Formula, Space group, Case, Functional, Density of states within about 0.4 eV of the Fermi level [states/eV per atom], Spin polarisation near the Fermi level [%], Net spin moment of the cell [μB], Largest spin moment on one atom [μB]
GdFe5, P6/mmm, "neutral Fe vacancy defect (VFe) (8-fold site), periodic cell with 36 atoms", hybrid DFT (HSE06), 0.433, -48.49, 29.86, 7.589